Computed values

single W adatom on the Cu_0.75Co_0.25 top layer of Cu(111) by transition-state theory on RPBE (remark: not checked against measurements; the adatom is metastable, as it's lower once it enters or rearranges the surface; the added element's arrangement is assumed; the prefactor is assumed, and may be tenfold off) => rate per path of exchange with a surface atom (25 °C) 0.35 s⁻¹, rate per path of exchange with a surface atom (100 °C) 200 s⁻¹, rate per path of exchange with a surface atom (250 °C) 310000 s⁻¹, rate per path of exchange with a surface atom (400 °C) 1.9e+07 s⁻¹